Q: What does PBEsol give for a 2D form of BiSBr (biaxially strained in plane by -1.5%)?
A: The ionization potential (IP) is 6.6 eV.

Q: What does PW91 give for NaMgHBr₂ (P2/m, No. 10)?
A: The electron effective mass is 0.38 m0.

Task: estimate the r²SCAN result for TaVN₂ (Pmm2, No. 25).
Answer: V/N 10 Å^3/atom

Task: estimate the LDA result for A-La₂O₃ (+0.75% uniaxial deformation along [11̄00]).
Answer: E_strain 0.284 meV atom⁻¹ and axial stress under uniaxial loading (tensile positive) 0.770 GPa

Task: estimate the LDA+SOC result for NiSe (P4₂/mmc, No. 131) (remark: doubtful: the average over energy may be far from the value at the Fermi level itself, and can even change the other way).
Answer: average DOS within approximately ±0.2 eV of the Fermi level 0.717 states/eV per atom

Task: estimate the PBE result for Hf₃TiN₄ (Pm3̄m, No. 221).
Answer: V/N 11 Å^3/atom

Task: estimate the r²SCAN result for CdZn3S2Te2 (Cmm2) (+2% biaxial strain in the (010) plane).
Answer: a 8.446 Å, b 8.255 Å, c 5.949 Å, D_calc 5.028 g/cm3, ⟨d_NN⟩ 2.486 Å and shortest Cd–X distance (X in the first shell) 2.583 Å

Q: What does PBE give for LiRuCd₂ (Fm3̄m, No. 225) (remark: without LO-TO splitting)?
A: The highest-frequency Γ mode without LO–TO splitting is 317 cm^-1.